{"compound": "AcAlBaS₄", "space_group": "P2₁/m", "method": "r2SCAN+rVV10", "n-type DOS effective mass [m_0]": 0.73, "effective conduction band density of states (300 K) [cm^-3]": 1.6e+19, "gap to the next-higher conduction band [eV]": 1.17, "hole effective mass m_p* [m_0]": 0.71, "DOS effective mass m*_DOS (holes) [m_0]": 1.8, "valence band effective density of states N_v at 300 K [cm^-3]": 6e+19}
{"compound": "Li5ReO6", "space_group": "C2/m", "method": "r2SCAN meta-GGA", "n-type DOS effective mass [m_0]": 2.9, "effective conduction band density of states (300 K) [cm^-3]": 1.2e+20, "gap to the next-higher conduction band [eV]": 0.25, "hole effective mass m_p* [m_0]": 2.8, "DOS effective mass m*_DOS (holes) [m_0]": 7.9, "valence band effective density of states N_v at 300 K [cm^-3]": 5.5e+20}
{"compound": "C13H13NOS", "space_group": "P21", "method": "r2SCAN+rVV10", "n-type DOS effective mass [m_0]": 13, "effective conduction band density of states (300 K) [cm^-3]": 1.2e+21, "gap to the next-higher conduction band [eV]": 0.00, "hole effective mass m_p* [m_0]": 3.6, "DOS effective mass m*_DOS (holes) [m_0]": 3.3, "valence band effective density of states N_v at 300 K [cm^-3]": 1.5e+20}
{"compound": "apatite-type Ba₅ClO₁₅Os₃", "method": "r2SCAN meta-GGA", "n-type DOS effective mass [m_0]": 13, "effective conduction band density of states (300 K) [cm^-3]": 1.2e+21, "splitting between the lowest CB and the next like-spin CB [eV]": 0.00, "exchange splitting between the conduction band minima of the two spin channels [eV]": 0.03, "hole effective mass m_p* [m_0]": 35, "DOS effective mass m*_DOS (holes) [m_0]": 13}
{"compound": "potassium tritelluride", "space_group": "Pnma", "method": "r2SCAN+rVV10", "n-type DOS effective mass [m_0]": 1.1, "effective conduction band density of states (300 K) [cm^-3]": 2.9e+19, "gap to the next-higher conduction band [eV]": 0.00, "hole effective mass m_p* [m_0]": 1.4, "DOS effective mass m*_DOS (holes) [m_0]": 2.5, "valence band effective density of states N_v at 300 K [cm^-3]": 9.7e+19}
{"compound": "InPuSn2Cl8", "space_group": "P-1", "method": "r2SCAN+rVV10", "n-type DOS effective mass [m_0]": 11, "effective conduction band density of states (300 K) [cm^-3]": 8.7e+20, "splitting between the lowest CB and the next like-spin CB [eV]": 0.00, "exchange splitting between the conduction band minima of the two spin channels [eV]": 1.33, "DOS effective mass m*_DOS (holes) [m_0]": 19, "valence band effective density of states N_v at 300 K [cm^-3]": 2.1e+21}
{"compound": "Ca₃I₂N₂Yb", "space_group": "P3m1", "method": "r2SCAN meta-GGA", "n-type DOS effective mass [m_0]": 1.8, "effective conduction band density of states (300 K) [cm^-3]": 6.3e+19, "gap to the next-higher conduction band [eV]": 0.25, "energy spacing of the two uppermost valence bands [eV]": 0.00}
{"compound": "C₂₂H₂₀F₁₂HgN₄P₂", "space_group": "P1̄", "method": "r2SCAN+rVV10", "n-type DOS effective mass [m_0]": 8.3, "effective conduction band density of states (300 K) [cm^-3]": 6e+20, "gap to the next-higher conduction band [eV]": 0.19, "hole effective mass m_p* [m_0]": 1.8, "DOS effective mass m*_DOS (holes) [m_0]": 5.9, "valence band effective density of states N_v at 300 K [cm^-3]": 3.6e+20}
{"compound": "tin(IV) selenite", "space_group": "R3", "method": "r2SCAN+rVV10", "n-type DOS effective mass [m_0]": 5.4, "effective conduction band density of states (300 K) [cm^-3]": 3.1e+20, "gap to the next-higher conduction band [eV]": 1.51, "hole effective mass m_p* [m_0]": 5.3, "DOS effective mass m*_DOS (holes) [m_0]": 17, "valence band effective density of states N_v at 300 K [cm^-3]": 1.7e+21}
{"compound": "GaAl4Sb5", "space_group": "Imm2", "method": "r2SCAN+rVV10", "n-type DOS effective mass [m_0]": 0.57, "effective conduction band density of states (300 K) [cm^-3]": 1.1e+19, "gap to the next-higher conduction band [eV]": 0.13, "hole effective mass m_p* [m_0]": 0.36, "DOS effective mass m*_DOS (holes) [m_0]": 1.1, "valence band effective density of states N_v at 300 K [cm^-3]": 2.9e+19}
{"compound": "MnNa₂NpSe₄", "space_group": "P2/m", "method": "r2SCAN meta-GGA", "n-type DOS effective mass [m_0]": 8.0, "effective conduction band density of states (300 K) [cm^-3]": 5.7e+20, "splitting between the lowest CB and the next like-spin CB [eV]": 0.02, "hole effective mass m_p* [m_0]": 1.5, "DOS effective mass m*_DOS (holes) [m_0]": 2.7, "valence band effective density of states N_v at 300 K [cm^-3]": 1.1e+20}
{"compound": "C₁₂H₁₀Cl₂N₂O₆", "space_group": "P1̄", "method": "r2SCAN+rVV10", "n-type DOS effective mass [m_0]": 6.5, "effective conduction band density of states (300 K) [cm^-3]": 4.1e+20, "gap to the next-higher conduction band [eV]": 1.22, "hole effective mass m_p* [m_0]": 4.1, "DOS effective mass m*_DOS (holes) [m_0]": 4.8, "valence band effective density of states N_v at 300 K [cm^-3]": 2.6e+20}